{"formula": "rhombohedral LiRuBi2O6", "sg": "R3", "xc": "DFT-PBEsol", "remark": "not the ground state", "net magnetic moment [μB per atom]": 0.27}
{"formula": "tetragonal TiNb2Mn3", "sg": "P4/mmm", "case": "uniaxial [100] strain of +0.5%", "xc": "r²SCAN-L", "net magnetic moment [μB per atom]": 0.06}
{"formula": "rhombohedral NaRuF6", "sg": "R-3", "case": "+1% (0001) biaxial strain, out-of-plane dimension fixed", "xc": "DFT (LDA)", "net magnetic moment [μB per atom]": 0.38}
{"formula": "Heusler MnCo2Si", "sg": "Fm-3m", "xc": "SCAN", "net magnetic moment [μB per atom]": 1.25, "measured": "saturation moment per atom = 1.2 μB (L2_1)"}
{"formula": "tetragonal MoFe2AlN", "sg": "P4/mmm", "xc": "DFT-r2SCAN", "net magnetic moment [μB per atom]": 0.81}
{"formula": "inverse Heusler Ti2CoAl", "xc": "DFT (LDA)", "net magnetic moment [μB per atom]": 0.50}
{"formula": "tetragonal HfV3Ru4", "sg": "P4/mmm", "xc": "OFR2", "net magnetic moment [μB per atom]": 0.26}
{"formula": "antiperovskite Co3InN", "xc": "DFT-r2SCAN", "net magnetic moment [μB per atom]": 0.66}
{"formula": "tetragonal TiMnPt2", "sg": "I4/mmm", "xc": "BEEF-vdW", "net magnetic moment [μB per atom]": 0.86}
{"formula": "tetragonal FePdCu2", "sg": "P4mm", "xc": "MGGAC", "net magnetic moment [μB per atom]": 0.84}
{"formula": "rhombohedral LuNiF6", "sg": "R-3", "xc": "TM", "net magnetic moment [μB per atom]": 0.12}
{"formula": "TaTiCo4Al4", "sg": "Cmmm", "xc": "HISS", "net magnetic moment [μB per atom]": 0.68}